DFT results

Crystal	Case	Theory	Remark	Initial-state part of the Co 2p3/2 shift (relative to Co bonded to 7 C in gaseous CoCp(CO)2) [eV]
bare MgO(100)	Co atom (bonded to 7 C) of intact adsorbed CoCp(CO)2, coverage 0.71 per nm²	r2SCAN ΔSCF on r2SCAN+rVV10 geometries	not checked against measurements; less sure for a transition metal in a compound	0.70